DFT results

HISS gives oxygen interstitial close to the amorphous Al₂O₃/amorphous In₃GaZn₂O₈ interface (3.6 Å into the amorphous Al2O3 from interface 1, bonded to 1 Al + 1 In + 1 O at charge +1, bonded to 3 Al at charge -2) (remark: one site in one model; shallow levels aren't counted; its depth differs with its charge) a stable charge with the Fermi level at the VBM of amorphous In3GaZn2O8 of 1 e and a stable charge with the Fermi level at the CBM of amorphous In3GaZn2O8 of -2 e.
TASK gives oxygen interstitial close to the amorphous HfO₂/amorphous In₃GaZn₂O₈ interface (d = 1.4 Å from interface 2 (a-HfO₂ side), Hf_2O_1 neighbour shell at q = 0, Hf_2Zn_1 at q = -2) (remark: one site in one model; shallow levels aren't counted; the defect moves or rebonds away from this site) a stable charge with the Fermi level at the VBM of amorphous In3GaZn2O8 of 0.00 e and a stable charge with the Fermi level at the CBM of amorphous In3GaZn2O8 of -2 e.